InLi₄F₇ (F-43m)
functional: r²SCAN
mean Bader basin volume (Li): 2.9 Å³
mean Bader basin volume (In): 11.2 Å³
mean Bader basin volume (F): 16.9 Å³

Ga₂AgCuCa (I-4m2)
functional: r²SCAN
mean Bader basin volume (Ca): 14.5 Å³
mean Bader basin volume (Cu): 17.8 Å³
mean Bader basin volume (Ag): 22.2 Å³
mean Bader basin volume (Ga): 20.4 Å³

K2NaFeO3 (Cmme)
functional: r²SCAN+U
mean Bader basin volume (K): 19.9 Å³
mean Bader basin volume (Na): 8.9 Å³
mean Bader basin volume (Fe): 9.8 Å³
mean Bader basin volume (O): 18.5 Å³

RbK3Zn4Br12 (R32)
functional: r²SCAN+rVV10
mean Bader basin volume (Rb): 31.0 Å³
mean Bader basin volume (K): 21.7 Å³
mean Bader basin volume (Zn): 17.3 Å³
mean Bader basin volume (Br): 45.3 Å³

ZnNa₂Se₂ (Ibam)
functional: r²SCAN
mean Bader basin volume (Na): 10.2 Å³
mean Bader basin volume (Zn): 13.9 Å³
mean Bader basin volume (Se): 41.8 Å³

BaKAsS₃ (P2₁/c)
functional: r²SCAN+rVV10
mean Bader basin volume (K): 22.0 Å³
mean Bader basin volume (Ba): 26.0 Å³
mean Bader basin volume (As): 22.5 Å³
mean Bader basin volume (S): 32.4 Å³

ScHgTlCl₆ (P-31c)
functional: r²SCAN+rVV10
mean Bader basin volume (Tl): 32.4 Å³
mean Bader basin volume (Hg): 19.9 Å³
mean Bader basin volume (Sc): 9.7 Å³
mean Bader basin volume (Cl): 32.3 Å³

Zn2GeSe4 (I-4)
functional: r²SCAN
mean Bader basin volume (Zn): 14.8 Å³
mean Bader basin volume (Ge): 15.9 Å³
mean Bader basin volume (Se): 30.4 Å³